First-principles data

Q: What does BLYP give for Ga substituting for Co in CdCo2F6 (space group P-31m) (1 in 6)?
A: The net spin magnetisation per cell is 14 μB and the max. atomic spin moment m$_s$ is 2.562 μB.

Q: What does r2SCAN give for a neutral missing yttrium atom (VY) in a sheet of YHSe$_2$ (32 atoms/cell)?
A: The net spin magnetisation per cell is 1 μB and the max. atomic spin moment m$_s$ is 0.153 μB.

Q: What does optB88-vdW give for a rhodium atom occupying a germanium lattice site (RhGe) in MgAgAs-type PtTiGe (on 1 of 8 sublattice sites) (remark: doubtful)?
A: The net spin magnetisation per cell is 0.334 μB and the max. atomic spin moment m$_s$ is 0.151 μB.

Q: What does PBEsol give for a manganese atom occupying a hafnium lattice site (MnHf) in scheelite-type HfGeO$_4$ (on 1 of 4 sublattice sites)?
A: The net spin magnetisation per cell is 3 μB and the max. atomic spin moment m$_s$ is 2.633 μB.

Q: What does MS0 give for a bromine atom occupying a sulfur lattice site (BrS) (site 1 of 2) in hexagonal Ni$_3$Cs$_2$S$_4$ (space group P6$_3$/mmc, No. 194) (on 1 of 16 sublattice sites)?
A: The net spin magnetisation per cell is 1 μB and the max. atomic spin moment m$_s$ is 0.312 μB.

Task: estimate the LDA result for a copper atom occupying a magnesium lattice site (CuMg) in trigonal ordered Mg$_{0.25}$Cd$_{0.75}$S (space group P3m1, No. 156) (on 1 of 4 sublattice sites) (remark: doubtful: the moment doesn't fit the electron count, so bands are partly filled on this k-mesh).
Answer: net spin magnetisation per cell 0.845 μB and max. atomic spin moment m$_s$ 0.289 μB

Task: estimate the PBEsol result for triclinic Cd$_3$K$_3$OCl$_8$ (space group P1, No. 1) (widely separated impurity pair).
Answer: net spin magnetisation per cell 2 μB and max. atomic spin moment m$_s$ 0.751 μB

Q: What does r2SCAN give for a phosphorus atom occupying an oxygen lattice site (PO) (next to 3 Sn) in monoclinic Sn$_3$Mn$_2$O$_8$ (space group C2/m, No. 12) (on 1 of 16 sublattice sites)?
A: The net spin magnetisation per cell is 19 μB and the max. atomic spin moment m$_s$ is 4.290 μB.